DFT results

Crystal  Symmetry  System  Functional  Result
LuNb2Al4  No. 139  -  HISS  near-Fermi-level density of states (DOS, window half-width ≈ 0.2 eV) 0.283 states/eV per atom
tungsten thiotetrabromide  No. 2  on the lattice of WSCl4  rev-vdW-DF2  calculated smallest direct gap 1.168 eV